Relaxed structures from a DFT study of these cases, among others:
- the reaction 1/2 F2(g) → F(surface) on initially bare Cu(111), after adsorbing 1.5 F per nm²
- the reaction F(g) → F(surface) on initially bare Cu(111), after adsorbing 1.5 F per nm²
- the reaction HF(g) → F(surface) + 1/2 H2(g) on initially bare Cu(111), after adsorbing 1.5 F per nm²
- the removal of one surface atom as Cu(g) on initially bare Cu(111), after adsorbing 1.5 F per nm²
- the removal of one surface atom as CuF(g) on initially bare Cu(111), after adsorbing 1.5 F per nm²
- the removal of one surface atom as Cu(g) on bare Cu(111)
- the reaction 1/2 F2(g) → F(surface) on initially bare Cu(111), after adsorbing 4.6 F per nm²
- the reaction F(g) → F(surface) on initially bare Cu(111), after adsorbing 4.6 F per nm²

They can include metastable forms and reference structures, such as a clean host or a free molecule. Learned potentials proposed many of the starting structures, and made any amorphous part.

The surface at one coverage (Cu60F), relaxed in r2SCAN+rVV10 with the first 24 atoms held:
61
Lattice="8.7209 0 0 -4.3605 7.5525 0 0 0 28" pbc="T T F"
Cu 2.907 0 2
Cu 7.267 0 2
Cu 0.727 1.259 2
Cu 5.087 1.259 2
Cu -1.454 2.518 2
Cu 2.907 2.518 2
Cu 0.727 3.776 2
Cu 5.087 3.776 2
Cu -1.454 5.035 2
Cu 2.907 5.035 2
Cu -3.634 6.294 2
Cu 0.727 6.294 2
Cu 1.454 0 4.056
Cu 5.814 0 4.056
Cu -0.727 1.259 4.056
Cu 3.634 1.259 4.056
Cu 1.453 2.518 4.056
Cu 5.814 2.518 4.056
Cu -0.727 3.776 4.056
Cu 3.634 3.776 4.056
Cu -2.907 5.035 4.056
Cu 1.453 5.035 4.056
Cu -0.727 6.294 4.056
Cu 3.634 6.294 4.056
Cu 2.18 1.251 6.103
Cu 6.538 1.255 6.099
Cu 0.002 2.506 6.11
Cu 4.362 2.521 6.111
Cu 2.178 3.773 6.099
Cu 6.539 3.777 6.103
Cu -0.007 5.032 6.102
Cu 4.361 5.035 6.103
Cu -2.183 6.29 6.109
Cu 2.168 6.29 6.11
Cu -0.007 7.549 6.103
Cu 4.36 7.545 6.102
Cu 5.083 1.251 8.139
Cu 2.901 2.51 8.139
Cu 7.261 2.511 8.137
Cu 0.722 3.77 8.138
Cu 2.904 5.027 8.137
Cu 2.903 7.546 8.137
Cu 0.731 1.236 8.172
Cu 5.092 3.785 8.173
Cu -1.462 5.035 8.173
Cu 0.704 6.287 8.173
Cu 5.09 6.287 8.173
Cu -1.462 7.54 8.174
Cu 5.82 0.009 10.181
Cu 1.415 0.058 10.231
Cu 3.649 1.287 10.164
Cu 7.977 1.258 10.18
Cu 1.456 2.528 10.181
Cu 5.817 2.501 10.182
Cu -0.712 3.742 10.16
Cu 3.616 3.771 10.182
Cu 1.46 5.021 10.18
Cu 5.776 4.972 10.233
Cu -0.66 6.291 10.232
Cu 3.594 6.291 10.16
F -2.183 6.291 11.604

The surface at one coverage (Cu60F3), relaxed in r2SCAN+rVV10 with the first 24 atoms held:
63
Lattice="8.7209 0 0 -4.3605 7.5525 0 0 0 28" pbc="T T F"
Cu 2.907 0 2
Cu 7.267 0 2
Cu 0.727 1.259 2
Cu 5.087 1.259 2
Cu -1.454 2.518 2
Cu 2.907 2.518 2
Cu 0.727 3.776 2
Cu 5.087 3.776 2
Cu -1.454 5.035 2
Cu 2.907 5.035 2
Cu -3.634 6.294 2
Cu 0.727 6.294 2
Cu 1.454 0 4.056
Cu 5.814 0 4.056
Cu -0.727 1.259 4.056
Cu 3.634 1.259 4.056
Cu 1.453 2.518 4.056
Cu 5.814 2.518 4.056
Cu -0.727 3.776 4.056
Cu 3.634 3.776 4.056
Cu -2.907 5.035 4.056
Cu 1.453 5.035 4.056
Cu -0.727 6.294 4.056
Cu 3.634 6.294 4.056
Cu 2.173 1.252 6.098
Cu 6.537 1.258 6.1
Cu -0.005 2.505 6.112
Cu 4.354 2.519 6.12
Cu -2.178 3.775 6.099
Cu 2.176 3.766 6.099
Cu -0.001 5.034 6.102
Cu 4.366 5.029 6.099
Cu -2.175 6.287 6.113
Cu 2.173 6.296 6.112
Cu 4.354 7.548 6.101
Cu -0.005 7.55 6.101
Cu 5.084 1.253 8.148
Cu 0.717 3.763 8.138
Cu 2.907 5.022 8.105
Cu -3.629 6.289 8.138
Cu 2.908 0 8.165
Cu 7.258 0.01 8.17
Cu 0.722 1.244 8.176
Cu 2.888 2.498 8.173
Cu 7.256 2.51 8.165
Cu 5.102 3.777 8.173
Cu -1.45 5.025 8.177
Cu 0.712 6.3 8.17
Cu 3.611 3.806 10.149
Cu 1.476 5.037 10.138
Cu 3.612 6.27 10.137
Cu 1.433 0.014 10.178
Cu 7.976 1.193 10.199
Cu 3.609 1.274 10.194
Cu 1.504 2.537 10.216
Cu 5.805 2.541 10.193
Cu -0.737 3.795 10.179
Cu 5.764 4.997 10.219
Cu -0.669 6.271 10.201
Cu 1.472 7.51 10.223
F 5.074 1.27 11.629
F -0.034 2.495 11.593
F -2.154 6.315 11.593

The surface at one coverage (Cu60F3), relaxed in r2SCAN+rVV10 with the first 24 atoms held:
63
Lattice="8.7209 0 0 -4.3605 7.5525 0 0 0 28" pbc="T T F"
Cu 2.907 0 2
Cu 7.267 0 2
Cu 0.727 1.259 2
Cu 5.087 1.259 2
Cu -1.454 2.518 2
Cu 2.907 2.518 2
Cu 0.727 3.776 2
Cu 5.087 3.776 2
Cu -1.454 5.035 2
Cu 2.907 5.035 2
Cu -3.634 6.294 2
Cu 0.727 6.294 2
Cu 1.454 0 4.056
Cu 5.814 0 4.056
Cu -0.727 1.259 4.056
Cu 3.634 1.259 4.056
Cu 1.453 2.518 4.056
Cu 5.814 2.518 4.056
Cu -0.727 3.776 4.056
Cu 3.634 3.776 4.056
Cu -2.907 5.035 4.056
Cu 1.453 5.035 4.056
Cu -0.727 6.294 4.056
Cu 3.634 6.294 4.056
Cu 8.716 0 6.094
Cu 2.177 1.259 6.094
Cu 6.539 1.255 6.097
Cu -0.007 2.522 6.115
Cu 4.353 2.505 6.115
Cu 2.178 3.773 6.097
Cu 6.537 3.769 6.094
Cu 0.002 5.031 6.094
Cu 4.356 5.029 6.094
Cu -2.183 6.29 6.121
Cu 2.188 6.29 6.115
Cu 0.002 7.549 6.094
Cu 2.915 0.014 8.136
Cu 0.721 1.259 8.131
Cu 5.08 3.764 8.131
Cu -1.445 5.009 8.136
Cu 0.73 6.288 8.131
Cu 5.061 6.288 8.136
Cu 7.27 0.003 8.17
Cu 5.09 1.244 8.169
Cu 2.893 2.512 8.17
Cu 7.253 2.512 8.17
Cu 0.729 3.78 8.17
Cu 2.909 5.02 8.17
Cu -2.897 5.053 10.131
Cu -0.754 6.29 10.131
Cu -2.897 7.527 10.132
Cu 5.784 0.016 10.176
Cu 3.593 1.189 10.211
Cu 7.987 1.221 10.177
Cu 1.482 2.5 10.177
Cu 5.843 2.526 10.176
Cu -0.767 3.838 10.212
Cu 3.627 3.806 10.176
Cu 1.424 5.011 10.178
Cu 3.708 6.29 10.212
F 0.001 2.509 11.588
F 4.361 2.519 11.586
F 2.173 6.29 11.587

The surface at one coverage (Cu60F4), relaxed in r2SCAN+rVV10 with the first 24 atoms held:
64
Lattice="8.7209 0 0 -4.3605 7.5525 0 0 0 28" pbc="T T F"
Cu 2.907 0 2
Cu 7.267 0 2
Cu 0.727 1.259 2
Cu 5.087 1.259 2
Cu -1.454 2.518 2
Cu 2.907 2.518 2
Cu 0.727 3.776 2
Cu 5.087 3.776 2
Cu -1.454 5.035 2
Cu 2.907 5.035 2
Cu -3.634 6.294 2
Cu 0.727 6.294 2
Cu 1.454 0 4.056
Cu 5.814 0 4.056
Cu -0.727 1.259 4.056
Cu 3.634 1.259 4.056
Cu 1.453 2.518 4.056
Cu 5.814 2.518 4.056
Cu -0.727 3.776 4.056
Cu 3.634 3.776 4.056
Cu -2.907 5.035 4.056
Cu 1.453 5.035 4.056
Cu -0.727 6.294 4.056
Cu 3.634 6.294 4.056
Cu 2.178 1.256 6.095
Cu 6.538 1.256 6.095
Cu -0.002 2.514 6.095
Cu 4.358 2.514 6.095
Cu 2.178 3.772 6.124
Cu 6.538 3.772 6.124
Cu -0.002 5.032 6.095
Cu 4.358 5.032 6.095
Cu -2.182 6.29 6.095
Cu 2.178 6.29 6.095
Cu -0.003 7.549 6.124
Cu 4.358 7.549 6.123
Cu 0.729 1.264 8.158
Cu 5.09 1.264 8.159
Cu 2.91 2.502 8.159
Cu 7.27 2.503 8.159
Cu 0.711 3.772 8.159
Cu 5.072 3.772 8.159
Cu -1.451 5.04 8.158
Cu 2.91 5.04 8.158
Cu 0.73 6.279 8.159
Cu 5.09 6.279 8.159
Cu -1.469 7.548 8.159
Cu 2.891 7.548 8.159
Cu 3.612 1.286 10.179
Cu 7.973 1.286 10.178
Cu 1.432 2.483 10.179
Cu 5.793 2.483 10.179
Cu -0.694 3.772 10.179
Cu 3.667 3.773 10.179
Cu 1.432 5.062 10.179
Cu 5.793 5.062 10.178
Cu -0.747 6.259 10.179
Cu 3.613 6.259 10.179
Cu -2.874 7.549 10.179
Cu 1.486 7.548 10.179
F 2.178 3.772 11.587
F 6.537 3.772 11.587
F -0.003 7.549 11.587
F 4.358 7.549 11.587

The surface at one coverage (Cu60F6), relaxed in r2SCAN+rVV10 with the first 24 atoms held:
66
Lattice="8.7209 0 0 -4.3605 7.5525 0 0 0 28" pbc="T T F"
Cu 2.907 0 2
Cu 7.267 0 2
Cu 0.727 1.259 2
Cu 5.087 1.259 2
Cu -1.454 2.518 2
Cu 2.907 2.518 2
Cu 0.727 3.776 2
Cu 5.087 3.776 2
Cu -1.454 5.035 2
Cu 2.907 5.035 2
Cu -3.634 6.294 2
Cu 0.727 6.294 2
Cu 1.454 0 4.056
Cu 5.814 0 4.056
Cu -0.727 1.259 4.056
Cu 3.634 1.259 4.056
Cu 1.453 2.518 4.056
Cu 5.814 2.518 4.056
Cu -0.727 3.776 4.056
Cu 3.634 3.776 4.056
Cu -2.907 5.035 4.056
Cu 1.453 5.035 4.056
Cu -0.727 6.294 4.056
Cu 3.634 6.294 4.056
Cu 2.175 1.255 6.099
Cu 6.538 1.253 6.086
Cu 0 2.51 6.108
Cu 4.353 2.515 6.112
Cu 2.178 3.767 6.108
Cu 6.537 3.775 6.112
Cu -0.005 5.032 6.099
Cu 4.357 5.029 6.086
Cu -2.18 6.287 6.108
Cu 2.173 6.291 6.112
Cu -0.003 7.543 6.108
Cu 4.356 7.551 6.112
Cu 5.091 1.247 8.143
Cu 7.26 2.501 8.142
Cu 0.721 3.77 8.144
Cu 2.91 5.023 8.143
Cu 5.08 6.277 8.142
Cu -1.46 7.546 8.144
Cu 7.254 0.005 8.162
Cu 0.727 1.264 8.189
Cu 2.887 2.511 8.191
Cu 5.073 3.781 8.162
Cu -1.453 5.04 8.19
Cu 0.706 6.287 8.19
Cu 1.434 0.029 10.149
Cu 3.604 1.281 10.149
Cu 5.822 2.486 10.131
Cu -0.746 3.805 10.149
Cu 1.423 5.058 10.149
Cu 3.643 6.262 10.131
Cu 5.832 0.003 10.209
Cu 7.968 1.237 10.207
Cu 3.651 3.779 10.21
Cu 5.788 5.013 10.207
Cu 1.469 2.475 10.29
Cu -0.712 6.251 10.291
F 4.366 0.188 11.588
F -0.177 2.598 11.587
F 5.194 3.578 11.616
F 2.188 3.967 11.588
F -2.36 6.375 11.587
F 3.012 7.354 11.616

The surface at one coverage (Cu60F9, net moment 1.8 μB), relaxed in r2SCAN+rVV10 with the first 24 atoms held:
69
Lattice="8.7209 0 0 -4.3605 7.5525 0 0 0 28" pbc="T T F"
Cu 2.907 0 2
Cu 7.267 0 2
Cu 0.727 1.259 2
Cu 5.087 1.259 2
Cu -1.454 2.518 2
Cu 2.907 2.518 2
Cu 0.727 3.776 2
Cu 5.087 3.776 2
Cu -1.454 5.035 2
Cu 2.907 5.035 2
Cu -3.634 6.294 2
Cu 0.727 6.294 2
Cu 1.454 0 4.056
Cu 5.814 0 4.056
Cu -0.727 1.259 4.056
Cu 3.634 1.259 4.056
Cu 1.453 2.518 4.056
Cu 5.814 2.518 4.056
Cu -0.727 3.776 4.056
Cu 3.634 3.776 4.056
Cu -2.907 5.035 4.056
Cu 1.453 5.035 4.056
Cu -0.727 6.294 4.056
Cu 3.634 6.294 4.056
Cu 2.175 1.242 6.105
Cu 6.535 1.269 6.11
Cu 0 2.51 6.133
Cu 4.367 2.509 6.094
Cu 2.172 3.769 6.103
Cu 6.534 3.771 6.11
Cu 0.001 5.023 6.114
Cu 4.366 5.038 6.083
Cu -2.18 6.282 6.12
Cu 2.174 6.3 6.1
Cu -0.007 7.548 6.095
Cu 4.356 7.551 6.094
Cu 7.254 0.009 8.142
Cu 2.904 2.494 8.117
Cu 5.05 3.772 8.149
Cu 2.898 5.042 8.108
Cu 5.061 1.244 8.166
Cu 0.739 1.252 8.184
Cu -1.446 2.533 8.194
Cu 0.751 3.765 8.198
Cu -1.433 5.007 8.178
Cu 0.718 6.265 8.156
Cu 5.07 6.299 8.16
Cu -1.459 7.54 8.191
Cu 3.5 3.839 10.146
Cu 5.768 4.935 10.131
Cu 3.588 6.291 10.124
Cu 1.417 7.545 10.127
Cu 7.938 1.216 10.154
Cu 3.57 1.261 10.209
Cu 5.852 2.509 10.173
Cu -0.716 6.266 10.18
Cu -2.985 7.524 10.203
Cu -0.684 3.743 10.271
F 1.481 3.698 10.443
F 4.402 2.611 11.517
F -2.23 6.039 11.546
F 2.107 1.144 11.661
F 0.685 6.599 11.736
F 3.182 5.554 11.862
F -0.569 1.179 12.075
F -0.287 3.991 12.301
Cu 1.437 5.002 12.385
Cu 0.829 2.308 12.506
F 2.041 3.48 13.289

The surface at one coverage (Cu60F9, net moment 1.9 μB), relaxed in r2SCAN+rVV10 with the first 24 atoms held:
69
Lattice="8.7209 0 0 -4.3605 7.5525 0 0 0 28" pbc="T T F"
Cu 2.907 0 2
Cu 7.267 0 2
Cu 0.727 1.259 2
Cu 5.087 1.259 2
Cu -1.454 2.518 2
Cu 2.907 2.518 2
Cu 0.727 3.776 2
Cu 5.087 3.776 2
Cu -1.454 5.035 2
Cu 2.907 5.035 2
Cu -3.634 6.294 2
Cu 0.727 6.294 2
Cu 1.454 0 4.056
Cu 5.814 0 4.056
Cu -0.727 1.259 4.056
Cu 3.634 1.259 4.056
Cu 1.453 2.518 4.056
Cu 5.814 2.518 4.056
Cu -0.727 3.776 4.056
Cu 3.634 3.776 4.056
Cu -2.907 5.035 4.056
Cu 1.453 5.035 4.056
Cu -0.727 6.294 4.056
Cu 3.634 6.294 4.056
Cu 0 0.006 6.101
Cu 2.179 1.255 6.093
Cu 6.539 1.254 6.093
Cu 0.001 2.523 6.105
Cu 4.359 2.503 6.103
Cu 2.179 3.778 6.128
Cu 6.543 3.766 6.089
Cu -0.013 5.031 6.114
Cu 4.345 5.03 6.112
Cu -2.178 6.295 6.088
Cu 2.179 6.282 6.127
Cu 0.001 7.539 6.104
Cu 5.076 3.759 8.122
Cu 5.076 6.298 8.122
Cu 5.087 1.237 8.155
Cu 0.726 1.267 8.156
Cu 2.911 2.521 8.152
Cu 7.26 2.511 8.156
Cu 0.725 3.794 8.187
Cu -1.511 5.029 8.16
Cu 2.917 5.028 8.245
Cu 0.726 6.263 8.187
Cu -1.46 7.545 8.156
Cu 2.912 7.536 8.151
Cu 1.406 0.008 10.139
Cu 3.586 1.228 10.132
Cu 7.946 1.276 10.131
Cu 5.767 2.496 10.14
Cu 5.765 0.02 10.156
Cu 1.405 2.485 10.156
Cu -0.809 3.764 10.165
Cu 5.618 5.028 10.19
Cu -0.809 6.293 10.165
Cu 1.428 5.028 10.317
F 3.552 5.029 10.442
F -0.575 5.028 11.626
F 1.765 3.453 11.812
F 5.485 3.532 11.787
F -3.233 6.523 11.786
F 1.768 6.604 11.811
F 8.035 0.931 12.007
F 3.67 1.572 12.008
Cu 3.627 3.41 12.324
Cu 3.629 6.646 12.323
F 3.6 5.028 13.231

The surface at one coverage (Cu60F12, net moment 0.7 μB), relaxed in r2SCAN+rVV10 with the first 24 atoms held:
72
Lattice="8.7209 0 0 -4.3605 7.5525 0 0 0 28" pbc="T T F"
Cu 2.907 0 2
Cu 7.267 0 2
Cu 0.727 1.259 2
Cu 5.087 1.259 2
Cu -1.454 2.518 2
Cu 2.907 2.518 2
Cu 0.727 3.776 2
Cu 5.087 3.776 2
Cu -1.454 5.035 2
Cu 2.907 5.035 2
Cu -3.634 6.294 2
Cu 0.727 6.294 2
Cu 1.454 0 4.056
Cu 5.814 0 4.056
Cu -0.727 1.259 4.056
Cu 3.634 1.259 4.056
Cu 1.453 2.518 4.056
Cu 5.814 2.518 4.056
Cu -0.727 3.776 4.056
Cu 3.634 3.776 4.056
Cu -2.907 5.035 4.056
Cu 1.453 5.035 4.056
Cu -0.727 6.294 4.056
Cu 3.634 6.294 4.056
Cu 4.35 0.002 6.121
Cu 2.186 1.252 6.117
Cu 6.528 1.265 6.103
Cu -0.002 2.524 6.081
Cu 4.373 2.534 6.1
Cu -2.174 3.766 6.099
Cu 2.185 3.757 6.083
Cu -0.015 5.026 6.098
Cu 4.362 5.035 6.123
Cu -2.187 6.305 6.145
Cu 2.173 6.285 6.084
Cu 4.356 7.539 6.105
Cu 0.722 1.26 8.098
Cu 0.742 3.789 8.137
Cu 2.893 5.029 8.122
Cu 0.699 6.285 8.114
Cu 2.855 7.531 8.103
Cu 5.081 1.258 8.166
Cu 2.948 2.5 8.156
Cu 7.282 2.484 8.174
Cu 5.128 3.808 8.187
Cu -1.46 5.032 8.153
Cu 5.047 6.315 8.215
Cu -1.464 7.544 8.24
Cu 8.051 1.064 10.113
Cu 1.44 2.538 10.063
Cu -0.737 3.694 10.125
Cu 3.686 3.795 10.109
Cu 1.478 5.118 10.147
Cu 5.853 2.572 10.179
Cu -2.809 5.16 10.244
Cu 3.717 1.277 10.267
F -3.879 6.924 10.444
F -1.042 6.909 10.459
F 2.09 6.988 10.472
F 5.218 1.576 11.749
F 2.025 1.733 11.722
F 0.049 4.615 11.68
F 2.98 4.532 11.784
F -0.677 1.217 12.175
F -2.575 5.24 12.199
Cu 6.463 0.14 12.503
Cu -0.864 6.039 12.577
Cu 1.06 0.556 12.825
Cu 3.747 5.805 12.826
F 0.819 6.585 13.236
F -1.696 7.44 13.495
F 4.402 7.027 13.991

The surface at one coverage (Cu60F12, net moment 1 μB), relaxed in r2SCAN+rVV10 with the first 24 atoms held:
72
Lattice="8.7209 0 0 -4.3605 7.5525 0 0 0 28" pbc="T T F"
Cu 2.907 0 2
Cu 7.267 0 2
Cu 0.727 1.259 2
Cu 5.087 1.259 2
Cu -1.454 2.518 2
Cu 2.907 2.518 2
Cu 0.727 3.776 2
Cu 5.087 3.776 2
Cu -1.454 5.035 2
Cu 2.907 5.035 2
Cu -3.634 6.294 2
Cu 0.727 6.294 2
Cu 1.454 0 4.056
Cu 5.814 0 4.056
Cu -0.727 1.259 4.056
Cu 3.634 1.259 4.056
Cu 1.453 2.518 4.056
Cu 5.814 2.518 4.056
Cu -0.727 3.776 4.056
Cu 3.634 3.776 4.056
Cu -2.907 5.035 4.056
Cu 1.453 5.035 4.056
Cu -0.727 6.294 4.056
Cu 3.634 6.294 4.056
Cu 2.173 1.241 6.112
Cu 6.547 1.268 6.101
Cu -0.007 2.51 6.103
Cu 4.356 2.513 6.085
Cu -2.164 3.784 6.103
Cu 2.17 3.773 6.082
Cu 0.008 5.04 6.138
Cu 4.375 5.028 6.084
Cu -2.194 6.285 6.113
Cu 2.16 6.296 6.111
Cu -0.006 7.542 6.135
Cu 4.361 7.548 6.093
Cu 7.258 0.014 8.12
Cu 5.087 1.255 8.13
Cu 2.896 2.506 8.108
Cu 5.11 3.744 8.129
Cu 2.909 5.028 8.088
Cu 0.706 1.242 8.175
Cu 7.255 2.528 8.2
Cu 0.729 3.764 8.156
Cu -1.434 5.062 8.185
Cu 5.048 6.278 8.179
Cu -1.463 7.55 8.181
Cu 0.75 6.294 8.257
Cu 1.424 2.447 10.149
Cu 3.694 3.843 10.067
Cu 3.449 6.298 10.143
Cu 7.967 1.239 10.187
Cu 5.721 2.409 10.223
Cu -0.734 3.77 10.186
Cu -2.891 5.053 10.158
Cu -2.998 7.503 10.182
Cu -0.805 6.313 10.292
F 1.08 6.778 10.382
F 3.694 1.848 10.7
F 2.016 4.223 10.938
F 5.16 3.963 11.587
F 6.656 1.357 11.687
F -1.847 7.288 11.819
F -0.399 4.309 11.996
F 3.354 6.581 12.019
F 1.137 2.015 12.171
Cu 1.702 7.29 12.605
Cu 2.921 1.396 12.743
Cu 1.235 3.9 12.901
F 4.573 0.678 13.276
F 1.33 5.68 13.517
F 2.779 3.067 13.653

The surface at one coverage (Cu60F18, net moment 5.8 μB), relaxed in r2SCAN+rVV10 with the first 24 atoms held:
78
Lattice="8.7209 0 0 -4.3605 7.5525 0 0 0 28" pbc="T T F"
Cu 2.907 0 2
Cu 7.267 0 2
Cu 0.727 1.259 2
Cu 5.087 1.259 2
Cu -1.454 2.518 2
Cu 2.907 2.518 2
Cu 0.727 3.776 2
Cu 5.087 3.776 2
Cu -1.454 5.035 2
Cu 2.907 5.035 2
Cu -3.634 6.294 2
Cu 0.727 6.294 2
Cu 1.454 0 4.056
Cu 5.814 0 4.056
Cu -0.727 1.259 4.056
Cu 3.634 1.259 4.056
Cu 1.453 2.518 4.056
Cu 5.814 2.518 4.056
Cu -0.727 3.776 4.056
Cu 3.634 3.776 4.056
Cu -2.907 5.035 4.056
Cu 1.453 5.035 4.056
Cu -0.727 6.294 4.056
Cu 3.634 6.294 4.056
Cu -0.002 2.517 6.046
Cu 2.198 1.274 6.089
Cu 6.525 1.262 6.062
Cu 2.204 3.77 6.135
Cu 6.52 3.8 6.119
Cu -0.011 5.047 6.109
Cu -2.189 6.276 6.126
Cu 2.181 6.266 6.102
Cu -4.343 7.532 6.074
Cu 0.001 7.545 6.086
Cu 4.361 2.521 6.158
Cu 4.343 5.038 6.175
Cu 7.289 0.04 8.042
Cu 0.72 1.271 8.064
Cu 7.251 2.497 8.056
Cu 0.718 3.727 8.071
Cu -1.462 7.547 8.104
Cu 5.109 1.224 8.17
Cu 5.079 3.717 8.183
Cu -1.333 5.034 8.232
Cu 0.744 6.357 8.183
Cu 5.046 6.358 8.226
Cu 2.874 2.433 8.254
Cu 2.818 5.088 8.3
F -2.858 4.966 9.623
F 3.543 3.586 9.835
Cu -0.109 2.464 10.014
Cu 1.522 0.299 10.118
Cu 0.648 4.958 10.1
Cu 4.137 0.011 10.156
Cu 2.339 6.797 10.158
F 8.292 0.614 10.878
F 5.636 0.576 11.421
F 2.899 1.119 11.373
F -1.524 3.048 11.358
F 1.218 3.427 11.366
F -0.616 5.723 11.443
F 2.95 5.712 11.737
Cu 3.108 3.516 11.769
Cu -2.272 4.779 11.765
F -3.109 6.484 11.892
F 4.915 3.73 12.342
Cu 6.253 1.839 12.719
Cu 3.996 6.983 12.786
F 2.471 2.792 13.537
F 0.705 0.929 13.58
Cu 2.717 0.881 13.551
Cu 0.488 2.966 13.649
F 4.69 1.068 13.801
Cu 0.641 6.677 13.803
F -1.376 2.807 13.926
F 2.483 7.224 13.881
F 0.796 4.825 13.954
F -1.262 6.644 13.972
